Compound, Symmetry, Case, Functional, Theoretical lowest direct bandgap [eV]
C6H11NO5, "P1, #1", "uniaxial ε_[010] = +1.5%, ε⊥ = 0", LDA, 4.741